Calculated properties

r²SCAN run on La2ScAu3Ge4 (P-4m2) finished: σ_abs/V for a small spherical nanoparticle in water at λ = 400–700 nm = 13 μm²/μm³, σ_abs/V for a small spherical nanoparticle in water at λ = 700–1350 nm = 5.6 μm²/μm³
r2SCAN+rVV10 run on ordered SnTe0.75Se0.25 (Cmmm) finished: σ_abs/V for a small spherical nanoparticle in water at λ = 400–700 nm = 8.2 μm²/μm³, σ_abs/V for a small spherical nanoparticle in water at λ = 700–1350 nm = 1.7 μm²/μm³
r²SCAN run on Er2Mg (I4/mmm) finished: σ_abs/V for a small spherical nanoparticle in water at λ = 400–700 nm = 17 μm²/μm³, σ_abs/V for a small spherical nanoparticle in water at λ = 700–1350 nm = 6.6 μm²/μm³
r2SCAN+rVV10 run on Sn6TeSe3S2 (C2/m) finished: σ_abs/V for a small spherical nanoparticle in water at λ = 400–700 nm = 10 μm²/μm³, σ_abs/V for a small spherical nanoparticle in water at λ = 700–1350 nm = 2.5 μm²/μm³
r²SCAN run on Ba2MgSn3 (Cm) finished: σ_abs/V for a small spherical nanoparticle in water at λ = 400–700 nm = 13 μm²/μm³, σ_abs/V for a small spherical nanoparticle in water at λ = 700–1350 nm = 4.8 μm²/μm³
r²SCAN run on Pd9SnBi2 (P4/mmm) finished: σ_abs/V for a small spherical nanoparticle in water at λ = 400–700 nm = 13 μm²/μm³, σ_abs/V for a small spherical nanoparticle in water at λ = 700–1350 nm = 3.2 μm²/μm³
r²SCAN run on La2Al2Ge3 (C2/m) finished: σ_abs/V for a small spherical nanoparticle in water at λ = 400–700 nm = 10 μm²/μm³, σ_abs/V for a small spherical nanoparticle in water at λ = 700–1350 nm = 4.7 μm²/μm³
r²SCAN run on YZr2Ga6 (P6/mmm) finished: σ_abs/V for a small spherical nanoparticle in water at λ = 400–700 nm = 12 μm²/μm³, σ_abs/V for a small spherical nanoparticle in water at λ = 700–1350 nm = 4.6 μm²/μm³
r²SCAN run on BaRh2GaP (I4mm) finished: σ_abs/V for a small spherical nanoparticle in water at λ = 400–700 nm = 18 μm²/μm³, σ_abs/V for a small spherical nanoparticle in water at λ = 700–1350 nm = 6.0 μm²/μm³
r²SCAN run on Ca6Pt2Au (Immm) finished: σ_abs/V for a small spherical nanoparticle in water at λ = 400–700 nm = 51 μm²/μm³, σ_abs/V for a small spherical nanoparticle in water at λ = 700–1350 nm = 4.9 μm²/μm³
r²SCAN run on Nb3MoMn2 (P4/mmm) finished: σ_abs/V for a small spherical nanoparticle in water at λ = 400–700 nm = 11 μm²/μm³, σ_abs/V for a small spherical nanoparticle in water at λ = 700–1350 nm = 3.5 μm²/μm³
r²SCAN run on TiFeSi2 (Pbam) finished: σ_abs/V for a small spherical nanoparticle in water at λ = 400–700 nm = 12 μm²/μm³, σ_abs/V for a small spherical nanoparticle in water at λ = 700–1350 nm = 5.1 μm²/μm³
r²SCAN run on Nb3RhIr2 (P4/mmm) finished: σ_abs/V for a small spherical nanoparticle in water at λ = 400–700 nm = 8.6 μm²/μm³, σ_abs/V for a small spherical nanoparticle in water at λ = 700–1350 nm = 5.9 μm²/μm³
r²SCAN run on Zr3Rh2AuAl3 (P-62m) finished: σ_abs/V for a small spherical nanoparticle in water at λ = 400–700 nm = 13 μm²/μm³, σ_abs/V for a small spherical nanoparticle in water at λ = 700–1350 nm = 3.4 μm²/μm³
r²SCAN run on In2Sn (C2/m) finished: σ_abs/V for a small spherical nanoparticle in water at λ = 400–700 nm = 5.6 μm²/μm³, σ_abs/V for a small spherical nanoparticle in water at λ = 700–1350 nm = 1.6 μm²/μm³
r²SCAN run on Sc3P2Se (P63/mmc) finished: σ_abs/V for a small spherical nanoparticle in water at λ = 400–700 nm = 11 μm²/μm³, σ_abs/V for a small spherical nanoparticle in water at λ = 700–1350 nm = 9.6 μm²/μm³
r²SCAN run on ScMn2SiC (Cmcm) finished: σ_abs/V for a small spherical nanoparticle in water at λ = 400–700 nm = 15 μm²/μm³, σ_abs/V for a small spherical nanoparticle in water at λ = 700–1350 nm = 5.5 μm²/μm³
r²SCAN run on Hf3Zr2Rh2 (C2/m) finished: σ_abs/V for a small spherical nanoparticle in water at λ = 400–700 nm = 15 μm²/μm³, σ_abs/V for a small spherical nanoparticle in water at λ = 700–1350 nm = 4.9 μm²/μm³
r²SCAN run on ScTi4N5 (Immm) finished: σ_abs/V for a small spherical nanoparticle in water at λ = 400–700 nm = 39 μm²/μm³, σ_abs/V for a small spherical nanoparticle in water at λ = 700–1350 nm = 3.1 μm²/μm³
r²SCAN run on Sr2Pd3Sb2 (C2/m) finished: σ_abs/V for a small spherical nanoparticle in water at λ = 400–700 nm = 20 μm²/μm³, σ_abs/V for a small spherical nanoparticle in water at λ = 700–1350 nm = 7.1 μm²/μm³
r²SCAN run on YMoB3 (P2_1/m) finished: σ_abs/V for a small spherical nanoparticle in water at λ = 400–700 nm = 15 μm²/μm³, σ_abs/V for a small spherical nanoparticle in water at λ = 700–1350 nm = 5.6 μm²/μm³
r²SCAN run on SrAg7Zn5 (Imm2) finished: σ_abs/V for a small spherical nanoparticle in water at λ = 400–700 nm = 18 μm²/μm³, σ_abs/V for a small spherical nanoparticle in water at λ = 700–1350 nm = 2.3 μm²/μm³
r²SCAN run on LaPd2Zn3 (P6/mmm) finished: σ_abs/V for a small spherical nanoparticle in water at λ = 400–700 nm = 27 μm²/μm³, σ_abs/V for a small spherical nanoparticle in water at λ = 700–1350 nm = 3.9 μm²/μm³
r²SCAN run on Ta6NiRh5 (Immm) finished: σ_abs/V for a small spherical nanoparticle in water at λ = 400–700 nm = 12 μm²/μm³, σ_abs/V for a small spherical nanoparticle in water at λ = 700–1350 nm = 5.3 μm²/μm³